Calculated properties

Task: estimate the r2SCAN+D3(BJ) result for Cd4CsP2As in P4/mmm, tetragonal.
Answer: calculated VBM–CBM gap 0.87 eV

Task: estimate the PBEsol+SOC result for EuOH in R-3m, rhombohedral ((0001) plane strained biaxially by -3%).
Answer: net magnetic moment μ 1.99 μB per atom